Calculations on Ti5MoCuGe in Pmm2 with DFT (PBEsol) yield a net moment of 0.0 μB per atom.
Calculations on Bi3 Cl3 O2 S1 in #99 with r2SCAN+rVV10 yield a net moment of 0.0 μB per atom.
With DFT (r2SCAN), we obtain for Cu1 N3 Sr3 Zn1 in #107 a net moment of 0.0 μB per atom.
With DFT (PBE), we obtain for La1 Ni2 in #139 a net moment of 0.0 μB per atom.
Calculations on Nb2CH in P3m1 with DFT (r2SCAN) yield a net moment of 0.0 μB per atom.
Calculations on B1 Cs1 Se2 in #174 with r2SCAN+rVV10 yield a net moment of 0.0 μB per atom.
Calculations on tantalum oxide dichloride in #12 with r2SCAN+D4 yield a net moment of 0.0 μB per atom.
With optB86b-vdW, we obtain for Bi2 I2 Mg4 Te3 in #164 a net moment of 0.0 μB per atom.
Calculations on OsPdAs4 in Fdd2 with r2SCAN+rVV10 yield a net moment of 0.0 μB per atom.
Calculations on L21 AgAuZn2 with DFT (r2SCAN) yield a net moment of 0.0 μB per atom.
Calculations on Bi1 Mg3 Pd2 in #123 with DFT (r2SCAN) yield a net moment of 0.0 μB per atom.
Calculations on Au1 Li2 N3 in #166 with DFT (r2SCAN) yield a net moment of 0.0 μB per atom.